{"formula": "lithium oxide (Li2O)", "sg": "Pnma", "case": "carbon-on-oxygen substitution", "xc": "r2SCAN, against HSE06's band edges", "defect PL peak position [eV]": 2.58, "classical capture barrier [eV]": 1.44}